DFT results

Calculations on Mg₃Hg₂Se₅ (R3m, No. 160) with HSE12 yield a calculated energy band gap of 1.60 eV.
Calculations on NbTa₂Ru₃ (Cmmm, No. 65) with r2SCAN meta-GGA yield an average DOS within approximately ±0.4 eV of the Fermi level of 0.853 states/eV per atom and a highest Gamma-point phonon wavenumber of the calculated cell of 220.4 cm^-1.
Calculations on Sr3ZrAl2O9 (P-3m1) with MACE-MPA-0 (machine-learned potential) yield a modulus of rigidity (Hill average) of 67.73 GPa, a Hill-averaged Young's modulus of 176.8 GPa, a c11 of 240.2 GPa, a c12 of 105.2 GPa, a c13 of 111.5 GPa and a c33 of 226.8 GPa.
Calculations on Ca₃PbF₈ (Pm-3m, No. 221) with DFT (PBEsol) yield an E_f of -3.53 eV/atom.